Simulation summary

compound & space group & case & theory & remark & hole effective mass (harmonic mean over directions) [m₀] \\
\hline
SnGa$_{2}$Cd$_{3}$O$_{8}$ & No. 8 & biaxial ε$_{∥}$ = -1.2%, (001) plane & r2SCAN+rVV10 & doubtful & 1.993 \\
PtTiS$_{4}$ & No. 10 & - & PBE & doubtful: the gap is so narrow that the bands may be inverted & 0.444 \\